compound & system & method & remark & lattice strain along a if the cell were freed [%] & lattice strain along b if the cell were freed [%] & lattice strain normal to a and b if the cell were freed [%] & dopant lattice expansion coefficient β = (Δa/a)/N [Å^3] & calculated bandgap shift caused solely by the dopants' lattice strain [eV] \\
\hline
β-phase Ga2O3 (C2/m) at a doping level of 1.6×10²¹ cm⁻³ (La substituting for 4.17% of the Ga atoms) & periodic array of neutral dopants, site beside 6 O, at the undoped r2SCAN lattice, site symmetry m & r²SCAN & not checked against measurements & 0.928 & 1.382 & 0.638 & 6.20 & -0.234 \\
C2/m β-Ga2O3 with 1.11% F substitution on the O sublattice (6.3×10²⁰ dopants/cm³) & periodic array of neutral dopants, site beside 3 Ga (1 of them tetrahedral), at the undoped r2SCAN lattice, site symmetry m & r²SCAN & not checked against measurements; another form is close in energy, and other methods may prefer it & 0.132 & 0.180 & 0.184 & 2.61 & -0.040 \\